Computed values

1. reduced-density amorphous InGaZnO$_4$ (ρ = 5.53 g cm⁻³), O atom (bonded to 2 Ga and 1 Zn; 3.69 Å from the defect) at interstitial H (charge -1; as H on metal; nearest metals Zn at 1.6 Å, Ga at 2.0 Å, Zn at 3.0 Å, Zn at 3.1 Å and In at 3.2 Å): DFT (r2SCAN) (remark: such values missed their lab check; a learned potential made the glass; usually not the lowest form at this charge) quadrupole coupling C_Q of ¹⁷O 4.15 MHz, field-gradient asymmetry η 0.70
2. amorphous Ga2O3, O atom (bonded to 3 Ga; 3.98 Å from the defect) at an O vacancy holding one H (charge -1; as H on metal; the missing O was bonded to 3 Ga; nearest metals Ga at 1.7 Å, Ga at 1.9 Å, Ga at 2.2 Å, Ga at 2.7 Å and Ga at 3.2 Å): HSE06 on r²SCAN geometries (remark: such values missed their lab check; a learned potential made the glass; metals trap two of the electrons, and in HSE06 such forms are almost never as stable as charge +1) quadrupole coupling C_Q of ¹⁷O 4.58 MHz